First-principles data

| formula | symmetry | system | functional | remark | result |
|---|---|---|---|---|---|
| PbSeS | P-4m2 | - | vdW-DF-cx | doubtful: it relaxed to a cell whose proportions differ from the given one's by over 8% | density of electronic states g(E) within roughly 0.2 eV on either side of the Fermi level 0.543 states/eV per atom |
| GeSi8C | R3m, rhombohedral | uniaxial strain ∥ [11-20]: -4.5% | LDA | - | density of electronic states g(E) within roughly 0.2 eV on either side of the Fermi level 0.104 states/eV per atom |
| TaW4Ru4 | I4/mmm | - | PBEsol | - | density of electronic states g(E) within roughly 0.2 eV on either side of the Fermi level 1.014 states/eV per atom; isotropic shear modulus μ (Hill approximation) 96.00 GPa; Young's modulus (Voigt–Reuss–Hill average) 259.9 GPa; elastic constant C11 379.6 GPa; elastic constant C12 254.9 GPa; elastic constant C13 241.9 GPa |
| V2CrMo | P4/mmm | - | LDA (VWN) | - | density of electronic states g(E) within roughly 0.2 eV on either side of the Fermi level 0.834 states/eV per atom; mean magnitude of the group velocity on the Fermi surface 5.191 10⁵ m/s |
| Y6CoBiSb | P-6 | - | LDA | doubtful: the average over energy may be far from the value at the Fermi level itself, and can even change the other way | density of electronic states g(E) within roughly 0.2 eV on either side of the Fermi level 1.335 states/eV per atom |
| IrPtGe2Si2 | R-3m, rhombohedral | (0001) in-plane biaxial strain of -1.2% | r²SCAN | - | density of electronic states g(E) within roughly 0.2 eV on either side of the Fermi level 0.201 states/eV per atom; average in-plane normal stress (+ tensile, − compressive) -2.485 GPa |
| NbPtIn | P-62m, hexagonal | - | v2-sregTM | - | density of electronic states g(E) within roughly 0.2 eV on either side of the Fermi level 0.797 states/eV per atom |
| La2SbO2 | I4/mmm, tetragonal | - | optB88-vdW | - | density of electronic states g(E) within roughly 0.2 eV on either side of the Fermi level 0.179 states/eV per atom |